Computed values

A neutral Si-on-Se antisite (Si_Se) in HgZnSiSe4 (I-4) (35-atom host supercell, chemical potentials taken from the elemental phases) was studied in DFT (PBE), where its formation enthalpy equals 2.11 eV.
MgHfTiO5 (Amm2) was studied in DFT (PBEsol), where its average volume per atom equals 12.2 Å³ per atom.
A Pb substitutional on Ga (Pb_Ga) (next to 1 In and 3 Se) in ordered In0.25Ga0.75Se0.5S0.5 (P3m1) (1 out of 12) was studied in DFT (PBE) (remark: doubtful: the moment doesn't fit the electron count, so bands are partly filled on this k-mesh), where its total spin magnetic moment of the cell equals 0.620 μB and its largest single-site spin moment (m_max) equals 0.061 μB.
Within SevenNet-l3i5 (machine-learned potential), rosiaite-type strontium metaantimonate is found to have an E_form of -1.92 eV atom⁻¹.
Within DFT (PBE), ordered Cd0.4Zn0.6S0.8Se0.2 (Cm) is found to have a lattice parameter a of 6.935 Å, a unit-cell edge length b of 4.004 Å and a c-axis length of 16.79 Å.
Within optB88-vdW, the (010) surface of MnP-type PdGe (Pnma) (7.1 Å film) is found to have a density of states within about 0.4 eV of the Fermi energy of 0.421 states/eV per atom.
IrPdSi2 (Pmn2_1) was studied in DFT (PBEsol), where its average volume per atom equals 14.3 Å³ per atom.
Within PBEsol0, Mn2NbVO7 (Cm) is found to have a net magnetization of 0.91 μ_B/atom.
ordered MgSn0.25Ge0.25Si0.5N2 (P1) was studied in WC (remark: doubtful: it includes the strain energy of another functional's geometry), where its E_form equals -0.89 eV atom⁻¹.
Within MACE-MPA-0+D3(BJ) (machine-learned potential), ordered Hf0.5Zr0.25Ti0.25NBr (Fmm2) is found to have an isotropic shear modulus μ (Hill approximation) of 29.95 GPa, a Young's modulus (Voigt–Reuss–Hill average) of 73.25 GPa, a highest Γ-point phonon frequency of the simulation cell of 770.3 1/cm, a mixing energy relative to HfZrN2Br2 and HfTiN2Br2 in the Pmm2 structure of 0.541 meV atom⁻¹ and a Poisson's ratio ν_H in the Hill approximation of 0.223.
Within DFT (PBEsol), a Mg substitutional on Li (Mg_Li) in LiAl (lithium aluminide) (R-3m) (25% Mg doping, +2% biaxial strain in the (111) plane) is found to have a lattice parameter a of 4.558 Å, a c-axis length of 11.19 Å, an average bond length at the dopant site (8 nearest neighbors) of 2.829 Å and a change in average atomic volume of 2.688 %.
A neutral S-on-Se antisite in Cd2Zn2S3Se (P3m1) (32-atom cell, from the pure elements) was studied in DFT (PBEsol), where its formation enthalpy equals -0.30 eV.